Calculations on a surface Zn atom (bonded to 4 O, and to O of the adsorbate; 1.3 Å below the adsorbate-free surface's top heavy atom) beside reacted hexafluoroacetylacetone (enol) (split into C5HF6O2 (on Zn) and H (on O)) on hydroxylated wurtzite ZnO(10$\bar{1}$0) bearing terminal OH, bridging OH and H$_2$O at 3.0, 3.0 and 3.0 per nm² respectively (surface coverage 0.75 nm⁻²) with PBEsol ΔSCF on r2SCAN+rVV10 geometries (remark: its lab check passed, but had no case like this; other products may be lower) yield a Zn 2p3/2 binding energy shift relative to the substrate peak of 0.27 eV.